Calculated properties

bare W(110), MoF6 adsorbed on a full inhibitor layer of ethanol (bound by EtOH → C2H5O* + ½ H2; 6.7 per nm²), 1.48 nm² cell by transition-state theory on rev-vdW-DF2//r²SCAN+rVV10 (remark: not checked against measurements; it binds more strongly between the inhibitors; the adsorbed precursor is ionized, so this holds only at about one per cell; with estimated vibrations) => Arrhenius activation energy of molecular desorption (400 °C) 1.44 eV, log10 of the rate constant of molecular desorption in s⁻¹ (250 °C) 1.4, log10 of the rate constant of molecular desorption in s⁻¹ (400 °C) 4.5, log10 of the rate constant of molecular desorption in s⁻¹ (550 °C) 6.5